DFT results

formula  case  theory  remark  surface reaction barrier from the adsorbed reactant, E_act [eV]  apparent activation energy (TS relative to the separated reactants) [eV]  Eb,rev referenced to the adsorbed products [eV]  maximum uphill energy along the full pathway through desorption, from any state to any later one [eV]
hydroxylated (101) surface of α-cristobalite SiO2, 4.9 OH nm⁻², all single silanols  reaction Ni(CO)4 → Ni(CO)3* + CO (neutral ligand's displacement), 1.63 nm² cell  rev-vdW-DF2//r²SCAN+rVV10  not checked against measurements  1.18  0.80  0.08  1.23